Simulation summary

- α-cristobalite SiO2(101) with 4.9 Q3 silanols (single Si-OH) per nm², reaction O-VOCl2* + H → O-VOCl* + HCl (ligand's removal by a hydrogen atom; following O-H* + VOCl3 → O-VOCl2* + HCl; the grafted V is bonded to one O of the surface), surface supercell of 1.63 nm²: transition-state theory on ωB97M-V//r²SCAN+rVV10 (remark: not checked against measurements) lg(r/s⁻¹) per free surface site, gas → TS, 1 Torr, 100 °C 3.7, lg(r/s⁻¹) per free surface site, gas → TS, 1 Torr, 200 °C 4.3, lg(r/s⁻¹) per free surface site, gas → TS, 1 Torr, 300 °C 4.6, lg(r/s⁻¹) per free surface site, gas → TS, 1 Torr, 400 °C 4.9
- Si(111), with one H on each top Si atom, etch step (*Si)3Si(CH3) + HF(g) → (*Si)2SiF(CH3) + *SiH (HF breaking the Si-Si back bond), 1.15 nm² cell: transition-state theory on rev-vdW-DF2//r²SCAN+rVV10 (remark: r2SCAN+rVV10 missed its lab check on barriers; a lower path may exist) common logarithm of the rate in s⁻¹ per empty site for crossing the barrier from the gas at 1 Torr and 25 °C -24.9, common logarithm of the rate in s⁻¹ per empty site for crossing the barrier from the gas at 1 Torr and 250 °C -12.9, common logarithm of the rate in s⁻¹ per empty site for crossing the barrier from the gas at 1 Torr and 600 °C -6.5, log₁₀ of the surface reaction rate constant k (s⁻¹) from the adsorbed state at 25 °C -18.7
- clean Ge(001)-2x1, reaction SiF4(g) → SiF3* + F* (dissociative adsorption; the two halves go to the two atoms of one dimer) at whichever two nearby dimer atoms give the lowest path (bare Ge and bare Ge), surface supercell of 2.56 nm²: transition-state theory on rev-vdW-DF2//r²SCAN+rVV10 (remark: r2SCAN+rVV10 missed its lab check on barriers) lg(r/s⁻¹) per free surface site, gas → TS, 1 Torr, 300 °C -3.3, lg(r/s⁻¹) per free surface site, gas → TS, 1 Torr, 400 °C -2.6, lg(r/s⁻¹) per free surface site, gas → TS, 1 Torr, 500 °C -2.0, log10 k (s⁻¹) for barrier crossing from the adsorbed state, 300 °C 4.7, log10 k (s⁻¹) for barrier crossing from the adsorbed state, 400 °C 5.6, log10 k (s⁻¹) for barrier crossing from the adsorbed state, 500 °C 6.3